Simulation summary

Q: What does r²SCAN+U give for AlVO2(BO3) (No. 14)?
A: The calculated band-gap energy is 2.16 eV.

Q: What does r2SCAN meta-GGA give for B1 silver bromide?
A: The relative total energy of the zincblende (ZB) structure is 32 meV atom⁻¹.

Q: What does HSE06 hybrid DFT give for Cd3MnFe4Ga4S16 (P1) (remark: the magnetic order is undecided)?
A: The magnetic moment per atom is 0.18 μB/atom.

Task: estimate the r2SCAN meta-GGA result for Be6C2O3 (No. 167).
Answer: volume per atom 13.8 Å³ per atom

Q: What does r²SCAN+rVV10 give for ScP3N6 (P21) (no spin)?
A: The calculated band-gap energy is 2.98 eV.

Q: What does r²SCAN+U give for ZnNi3O4 (No. 166)?
A: The ρ_calc is 6.82 g/cm3 and the energy above the lowest-energy combination of other phases is 31 meV atom⁻¹.

Task: estimate the r²SCAN+rVV10 result for BiPd2ZrS6 (No. 164) (remark: the magnetic order is undecided).
Answer: maximum local magnetic moment 0.10 Bohr magnetons, μ_0M_s 0.03 T, Fermi-level spin polarization magnitude 5 % and energy of the lowest non-ferromagnetic order relative to the ferromagnetic state 1 meV per magnetic atom

Task: estimate the r²SCAN+rVV10 result for Li2InAlTe4 (Pc).
Answer: volume per atom 31.2 Å³ per atom

Q: What does r2SCAN meta-GGA give for Co2PdSn2 (No. 139)?
A: The calculated band-gap energy is 0.00 eV.

Q: What does r2SCAN meta-GGA give for Co6Ir (No. 225)?
A: The volume per atom is 12.8 Å³ per atom.

Task: estimate the r2SCAN meta-GGA result for La3HfPt4PbBi3 (No. 215).
Answer: compression modulus 91 GPa

Task: estimate the r²SCAN+rVV10 result for Hf3P2S3 (No. 166).
Answer: ρ_calc 6.59 g/cm3, energy above the lowest-energy combination of other phases 271 meV atom⁻¹ and atomisation energy per atom 5.87 eV atom⁻¹

Task: estimate the r²SCAN+rVV10 result for GeTeSe4 (P21/m).
Answer: ρ_calc 5.12 g/cm3, energy above the lowest-energy combination of other phases 31 meV atom⁻¹ and atomisation energy per atom 3.02 eV atom⁻¹

Q: What does r2SCAN meta-GGA give for Y2ScZrO5N (No. 157)?
A: The compression modulus is 170 GPa.

Q: What does r2SCAN meta-GGA give for Ge4O7 (P21/c)?
A: The volume per atom is 10.5 Å³ per atom.

Q: What does r²SCAN+rVV10 give for B3AsO6 (No. 146)?
A: The ρ_calc is 3.04 g/cm3, the energy above the lowest-energy combination of other phases is 20 meV atom⁻¹ and the atomisation energy per atom is 6.15 eV atom⁻¹.